DFT results

a-InGaZnO4 (low density, 4.75 g/cc), O atom (neighbours Ga at 1.81 Å (which has 4 O), In at 2.04 Å (4 O), Zn at 2.40 Å (5 O); 3.43 Å from the defect) at an O vacancy (charge 0; the missing O was bonded to 1 In and 2 Zn; nearest metals In at 2.0 Å, Zn at 2.2 Å, Zn at 2.6 Å, Ga at 3.1 Å and Ga at 3.3 Å)
functional: r2SCAN
remark: such values missed their lab check; a learned potential made the glass; includes a lasting rearrangement of the glass
¹⁷O quadrupole coupling C_Q (eQV_zz/h): 4.71 MHz
EFG asymmetry parameter η: 0.88

amorphous In-Ga-Zn oxide (In:Ga:Zn = 5:1:3), O atom (bonded to 3 In; 3.24 Å from the defect) at an O vacancy (charge +2; the missing O was bonded to 3 In and 1 Zn; nearest metals In at 2.3 Å, In at 2.7 Å, Zn at 2.7 Å, In at 2.8 Å and In at 3.4 Å)
functional: LAK on r2SCAN geometries
remark: such values missed their lab check; a learned potential made the glass; includes a lasting rearrangement of the glass
¹⁷O quadrupole coupling C_Q (eQV_zz/h): 4.01 MHz

amorphous In-Ga-Zn oxide (In:Ga:Zn = 3:1:2), O atom (bonded to 2 In and 1 Ga at 1.81 to 2.08 Å), defect-free, quenched sample 4
functional: r2SCAN
remark: such values missed their lab check; a learned potential made the glass
¹⁷O quadrupole coupling C_Q (eQV_zz/h): 4.29 MHz
EFG asymmetry parameter η: 0.29

a-InZnO (In:Zn = 2:1), O atom (bonded to 3 In and 1 Zn; 3.50 Å from the defect) at interstitial H (charge +1; as a hydroxyl; nearest metals In at 2.4 Å, In at 2.7 Å, In at 2.8 Å, In at 2.9 Å and In at 3.3 Å)
functional: r2SCAN
remark: such values missed their lab check; a learned potential made the glass
¹⁷O quadrupole coupling C_Q (eQV_zz/h): -0.88 MHz
EFG asymmetry parameter η: 0.69

amorphous In-Ga-Zn oxide (In:Ga:Zn = 2:1:1), O atom (bonded to 2 In and 1 Ga at 1.81 to 2.16 Å), defect-free, quenched sample 6
functional: LAK on r2SCAN geometries
remark: such values missed their lab check; a learned potential made the glass
¹⁷O quadrupole coupling C_Q (eQV_zz/h): 2.77 MHz